Computed values

junction between In0.125Al0.5625Ga0.3125As and InxAl1−xP (x = 0.875), coherently strained to (001)-oriented In0.875Al0.125P
functional: HSE06 with spin–orbit coupling
band offset CBM(In0.875Al0.125P) − CBM(In0.125Al0.5625Ga0.3125As): -0.258 eV
band offset VBM(In0.125Al0.5625Ga0.3125As) − VBM(In0.875Al0.125P): 0.307 eV
computed bandgap of In0.125Al0.5625Ga0.3125As: 1.62 eV
computed bandgap of In0.875Al0.125P: 1.67 eV

junction between Si0.875Ge0.0625Sn0.0625 and Si, coherently strained to (001)-oriented Si
functional: HSE06 with spin–orbit coupling
band offset CBM(Si) − CBM(Si0.875Ge0.0625Sn0.0625): 0.00223 eV
band offset VBM(Si0.875Ge0.0625Sn0.0625) − VBM(Si): 0.299 eV
computed bandgap of Si0.875Ge0.0625Sn0.0625: 0.822 eV
computed bandgap of Si: 1.12 eV